First-principles data

ScPtGa₅ (#123)
functional: DFT (PBEsol)
room-temperature resistivity: 20 uOhm cm

LaNi2Rh2Si (Cmmm)
functional: DFT (PBEsol)
room-temperature resistivity: 19 uOhm cm

CaRuGe (P4/nmm)
functional: DFT (r2SCAN)
room-temperature resistivity: 48 uOhm cm

CaNbN₂ (#166)
functional: DFT (PBEsol)
room-temperature resistivity: 66 uOhm cm

ScCoAl₄Si (#123)
functional: DFT (r2SCAN)
room-temperature resistivity: 12 uOhm cm

Sr3Al2Si2 (Immm)
functional: DFT (PBEsol)
room-temperature resistivity: 47 uOhm cm

CsIr₂As₂ (#139)
functional: DFT (r2SCAN)
room-temperature resistivity: 29 uOhm cm

Zr₂PdH₂ (#139)
functional: DFT (r2SCAN)
room-temperature resistivity: 53 uOhm cm

Ti₂TcB₂ (#127)
functional: DFT (r2SCAN)
room-temperature resistivity: 11 uOhm cm

ThIrSn (#189)
functional: DFT (PBEsol)
room-temperature resistivity: 38 uOhm cm

LaTiGe₃ (#194)
functional: DFT (r2SCAN)
room-temperature resistivity: 29 uOhm cm

La₃GaBr₃ (#221)
functional: DFT (r2SCAN)
room-temperature resistivity: 35 uOhm cm

YbRh₂Ge₂ (#139)
functional: DFT (PBEsol)
room-temperature resistivity: 13 uOhm cm

CaRuH₃ (#221)
functional: DFT (r2SCAN)
room-temperature resistivity: 2 uOhm cm

ordered Na₀.₅Li₀.₅Au₂ (#216)
functional: DFT (PBEsol)
room-temperature resistivity: 11 uOhm cm

YRh₂B₂ (#139)
functional: DFT (PBEsol)
room-temperature resistivity: 19 uOhm cm

LaIn₃ (#221)
functional: DFT (r2SCAN)
room-temperature resistivity: 17 uOhm cm
observed: resistivity 15.7 μΩ cm (AuCu3 type, single crystal, 300 K, four-probe dc)

RbCu₂Si (#166)
functional: DFT (r2SCAN)
room-temperature resistivity: 21 uOhm cm

LiPt₃Sn₂ (#164)
functional: DFT (r2SCAN)
room-temperature resistivity: 11 uOhm cm

Sc₃Ta₂N₆ (#12)
functional: DFT (PBEsol)
room-temperature resistivity: 46 uOhm cm

Mg2Zr2C (P-3m1)
functional: DFT (PBEsol)
room-temperature resistivity: 26 uOhm cm

Mg₆RhGe₂H₆ (#164)
functional: DFT (r2SCAN)
room-temperature resistivity: 54 uOhm cm

rock-salt ScSb (#225)
functional: DFT (PBEsol)
room-temperature resistivity: 15 uOhm cm

NaTi₂O₂N (#164)
functional: DFT (PBEsol)
room-temperature resistivity: 55 uOhm cm

Ti2CP (P63/mmc)
functional: DFT (r2SCAN)
room-temperature resistivity: 31 uOhm cm

ThPd₂Be₂ (#139)
functional: DFT (r2SCAN)
room-temperature resistivity: 23 uOhm cm

MgNi₂Si₂ (#139)
functional: DFT (r2SCAN)
room-temperature resistivity: 15 uOhm cm

CaLa₂SbPo₂ (#164)
functional: DFT (r2SCAN)
room-temperature resistivity: 39 uOhm cm

Hf₂WTc₂Os (#123)
functional: DFT (PBEsol)
room-temperature resistivity: 6 uOhm cm

Li2PdSi (F-43m)
functional: DFT (r2SCAN)
room-temperature resistivity: 9 uOhm cm

Li₃Ag₃In₂ (#160)
functional: DFT (PBEsol)
room-temperature resistivity: 10 uOhm cm

HfAl2 (Cmmm)
functional: DFT (r2SCAN)
room-temperature resistivity: 15 uOhm cm